Calculations on ordered GaSb0.5As0.5 (Cm, #8) with SCAN+rVV10 (remark: doubtful: it includes the strain energy of another functional's geometry) yield a formation energy referenced to the P63mc phases of GaAs and GaSb of 33.96 meV/atom.